DFT results

At the PBE+D3(BJ) level, AlBN2 [P-6m2, #187] (remark: doubtful) shows a lowest Γ-point phonon frequency excluding acoustic modes (imaginary reported as negative) of -54.15 cm-1. According to DFT-r2SCAN, ordered Ge0.5Sn0.5O2 [P21/c, #14] (+1.6% biaxial strain parallel to (001)) has a lowest Γ-point phonon frequency excluding acoustic modes (imaginary reported as negative) of 136.8 cm-1. At the PBE+D3(BJ) level, ordered GaTe0.25Se0.75 [P3m1, #156] (biaxially strained by -3% in the (0001) plane, cell otherwise fixed) shows a lowest Γ-point phonon frequency excluding acoustic modes (imaginary reported as negative) of 21.29 cm-1. According to MACE-MPA-0 (machine-learned potential), Be3CoO4 [Amm2, #38] (remark: not the ground state) has a lowest Γ-point phonon frequency excluding acoustic modes (imaginary reported as negative) of 80.38 cm-1. According to r2SCAN+D3(BJ), InSbSe3 [R3m, #160] (biaxially strained by +1.5% in the (0001) plane, cell otherwise fixed) has a lowest Γ-point phonon frequency excluding acoustic modes (imaginary reported as negative) of 41.35 cm-1. According to DFT-PBEsol, CaZnO2 [P-4m2] (+1.5% biaxial strain in the (001) plane, other dimensions held) has a lowest Γ-point phonon frequency excluding acoustic modes (imaginary reported as negative) of 179.2 cm-1. According to PET-OMAD-S+D3(BJ) (machine-learned potential), Al2NP [P3m1] (at 5 GPa) has a lowest Γ-point phonon frequency excluding acoustic modes (imaginary reported as negative) of 75.27 cm-1. According to DFT-r2SCAN, IrCo3GeSi3 [R3, #146] (at 10 GPa) has a lowest Γ-point phonon frequency excluding acoustic modes (imaginary reported as negative) of 155.5 cm-1. At the DFT-PBEsol level, C7Si5 [C2, #5] shows a lowest Γ-point phonon frequency excluding acoustic modes (imaginary reported as negative) of 256.2 cm-1. According to DFT-PBEsol, LaLuO3 [P3m1] (-2% biaxial strain in the (0001) plane) has a lowest Γ-point phonon frequency excluding acoustic modes (imaginary reported as negative) of 98.59 cm-1, an average electronic part of the relative permittivity of 4.777, a polarization-averaged long-wavelength refractive index of 2.186 and a double refraction (ne − no) of -0.047. According to DFT-PBEsol, ordered Hf0.5Ti0.5O2 [P-4m2, #115] has a lowest Γ-point phonon frequency excluding acoustic modes (imaginary reported as negative) of -135.0 cm-1, an average electronic part of the relative permittivity of 6.736, a polarization-averaged long-wavelength refractive index of 2.595 and a double refraction (ne − no) of -0.303. Experiment gives Hf0.5Ti0.5O2 (orthorhombic, Pbcn) a refractive index of 2.2 (film, at 550 nm, annealed, XPS Hf:Ti 0.38:0.62). At the PBE+D3(BJ) level, trigonal tellurium [P3221, #154] (at 1 GPa) shows a lowest Γ-point phonon frequency excluding acoustic modes (imaginary reported as negative) of 80.71 cm-1. According to PET-OMAD-S (machine-learned potential), Zr2VCN2 [P3m1] has a lowest Γ-point phonon frequency excluding acoustic modes (imaginary reported as negative) of 144.3 cm-1. According to MACE-MPA-0 (machine-learned potential), Cu3In2ScO6 [P-3m1, #164] has a lowest Γ-point phonon frequency excluding acoustic modes (imaginary reported as negative) of 27.07 cm-1. According to PET-OMAD-S (machine-learned potential), ordered Cd0.5Zn0.5O [P3m1, #156] (-2.25% biaxial strain parallel to (0001)) has a lowest Γ-point phonon frequency excluding acoustic modes (imaginary reported as negative) of 57.67 cm-1. According to MACE-MPA-0 (machine-learned potential), rocksalt indium nitride (+1.5% strain along [001], no Poisson relaxation) has a lowest Γ-point phonon frequency excluding acoustic modes (imaginary reported as negative) of 139.3 cm-1. At the rev-vdW-DF2 level, 2H-WS2 [P63/mmc] shows a lowest Γ-point phonon frequency excluding acoustic modes (imaginary reported as negative) of 26.34 cm-1. According to DFT-PBEsol, ordered Mg0.75Zn0.25S [Pm-3m, #221] (-2.25% biaxial strain parallel to (001)) (remark: doubtful) has a lowest Γ-point phonon frequency excluding acoustic modes (imaginary reported as negative) of -47.53 cm-1. According to DFT-PBEsol, MnFe [P4/mmm] (+0.8% uniaxial strain along [001]) (remark: doubtful) has a lowest Γ-point phonon frequency excluding acoustic modes (imaginary reported as negative) of 161.4 cm-1. According to DFT-r2SCAN, CuAu-I-type GaAs0.5Sb0.5 has a lowest Γ-point phonon frequency excluding acoustic modes (imaginary reported as negative) of 60.76 cm-1. According to DFT-PBEsol, CaAl2Si2 [P-3m1, #164] (+3% biaxial strain parallel to (0001)) has a lowest Γ-point phonon frequency excluding acoustic modes (imaginary reported as negative) of 108.9 cm-1. At the MACE-MPA-0 (machine-learned potential) level, VTa2C3 [P-3m1, #164] shows a lowest Γ-point phonon frequency excluding acoustic modes (imaginary reported as negative) of 72.18 cm-1. At the MACE-MPA-0+D3(BJ) (machine-learned potential) level, Al2InGaO6 [R3, #146] shows a lowest Γ-point phonon frequency excluding acoustic modes (imaginary reported as negative) of 162.9 cm-1. According to MACE-MPA-0 (machine-learned potential), CaMn2Ga2 [I4/mmm] has a lowest Γ-point phonon frequency excluding acoustic modes (imaginary reported as negative) of 111.6 cm-1.